Simulation summary

At the DFT-HSE06 level, a W-for-Si substitution in hafnon (HfSiO4) (remark: spin-orbit coupling matters here, and is left out; less sure for a partly filled d or f shell; the host's gap may be too narrow) shows a transition level above valence band (-1/-4) of 6.19 eV and a transition level below conduction band (-1/-4) of 1.06 eV.
At the DD-r²SCAN level, the S-C pair (S_C–C_i) in 4H-SiC (h configuration on the C sublattice, M(q = +1) = 1 μ_B, M(q = 0) = 0 μ_B, with the q = +1 state metastable) (remark: it has rearranged away from the named sites) shows a transition level above valence band (+1/0) of 1.10 eV and a transition level below conduction band (+1/0) of 2.40 eV.
According to DD-r²SCAN, the Be-F pair (Be_Ga–F_i) in wurtzite GaN (P6_3mc) (ground-state structure at each charge state q) (remark: not checked against measurements) has a transition level above valence band (0/-1) of 1.69 eV, a pressure coefficient of the transition level's height above the valence band (0/-1) of 8 meV/GPa and a pressure coefficient of the transition level's depth below the conduction band (0/-1) of 29 meV/GPa.
At the DD-r²SCAN level, a Cr-for-Hf substitution in HfZrO4 (Pc) (M_tot = 1 μ_B at q = +1, M_tot = 2 μ_B at q = 0) shows a transition level above valence band (+1/0) of 1.20 eV and a transition level below conduction band (+1/0) of 5.13 eV.
According to r²SCAN+rVV10 with HSE06 band edges, a Bi-for-Ga substitution in GaAlSb2 (P-4m2) (chemically ordered alloy) (remark: spin-orbit coupling matters here, and is left out; a charge may not be stable) has a transition level above valence band (+2/+1) of 0.09 eV and a transition level below conduction band (+2/+1) of 1.01 eV.
According to HISS, S on O's site next to interstitial Li in α-quartz SiO2 (P3221) (net spin 1 μB at charge 0 and 0 μB at charge -1) (remark: one charge is never the lowest (negative U); this method missed its lab check) has a transition level above valence band (0/-1) of 6.31 eV and a transition level below conduction band (0/-1) of 2.66 eV.
At the DD-RSH-CAM level, a Sn-for-Al substitution in MgAl2O4 spinel (Fd-3m) (remark: the host's gap may be too wide; this method missed its lab check) shows a transition level above valence band (+1/-1) of 7.16 eV, a transition level below conduction band (+1/-1) of 2.07 eV, a transition level above valence band (-1/-3) of 8.59 eV and a transition level below conduction band (-1/-3) of 0.65 eV.
According to HSEsol, the Sc-Ta pair (Sc_Hf–Ta_Hf) in monoclinic HfO2 (P2_1/c) (ground-state structure at each charge state q) (remark: not checked against measurements) has a transition level above valence band (0/-1) of 4.86 eV, a pressure coefficient of the transition level's height above the valence band (0/-1) of 27 meV/GPa and a pressure coefficient of the transition level's depth below the conduction band (0/-1) of -16 meV/GPa.